Calculated properties

A neutral In-on-Sc antisite defect (InSc) (site 3 of 3) in InSc6N7 in No. 71 (28-atom supercell) was studied in DFT (PBE), where its calculated largest eigenvalue gap in the neighborhood of the Fermi level equals 0.653 eV and its calculated occupied-unoccupied gap equals 0.653 eV.